Simulation summary

1. Sr₂PoO₄ (space group Pbam, #55): r²SCAN hole mass along the b-axis 1.1 m_e, hole effective mass along [100] 3.6 m_e, hole effective mass along c 4.6 m_e